First-principles data

compound & symmetry & method & theoretical density [g/cm^3] & mean nearest-neighbour distance [Å] & a-axis length [Å] & cell parameter along the b axis [Å] & cell parameter along the c axis [Å] & average Ge-site bond length (9 nearest neighbors) [Å] \\
\hline
orthorhombic BaSrCa$_2$Ge$_2$ & Pmn2$_1$, orthorhombic & hybrid DFT (HSE06) & 3.855 & 3.180 & 5.028 & 8.366 & 9.222 & 3.360 \\